{"formula": "CaO", "experiment": "refractive index = 1.8396 (cubic, single crystal, at 589 nm, 298 K)", "xc": "HSE06+BSE", "Eb (lowest direct exciton) [eV]": 0.507, "lowest optically allowed excitonic transition energy [eV]": 5.123, "real part of the complex refractive index at 589 nm with excitonic effects": 2.057}
{"formula": "PtPdIn", "sg": "C2/m, No. 12", "xc": "HISS", "frequency of the lowest Γ-point optical mode (negative values denote imaginary frequencies) [cm-1]": 73.02}
{"formula": "Ca2CuO2Cl", "sg": "R-3m, No. 166", "xc": "DFT-HSE06", "theoretical bandgap [eV]": 4.3}
{"formula": "Ta2Zr2VN5", "sg": "P-6m2, No. 187", "xc": "PET-OMat-S (machine-learned potential)", "E_form [eV/atom]": -1.2}
{"formula": "PdNiGe", "sg": "P4/nmm, No. 129", "xc": "RPA@r2SCAN", "E_form [eV/atom]": -0.4}
{"formula": "Sc2NbZn", "sg": "P4/mmm, No. 123", "xc": "DFT-PBEsol", "density of states within about 0.2 eV of the Fermi energy [states/eV per atom]": 0.890, "average vF [10⁵ m/s]": 2.933}
{"formula": "SiGe3O8", "sg": "P1", "xc": "DFT-HSE06", "remark": "doubtful: two programs disagree under PBEsol", "nearest-neighbor distance averaged over all atoms [angstrom]": 1.686, "average distance from Ge to its 4 nearest neighbors [angstrom]": 1.736, "average distance from Si to its 4 nearest neighbors [angstrom]": 1.618}
{"formula": "Ba2ZnF6", "sg": "P-3m1", "xc": "DFT-r2SCAN", "frequency of the lowest Γ-point optical mode (negative values denote imaginary frequencies) [cm-1]": -29.44, "mean electronic dielectric constant ε∞": 2.574, "polarization-averaged long-wavelength refractive index": 1.604, "Δn (ne − no)": -0.002}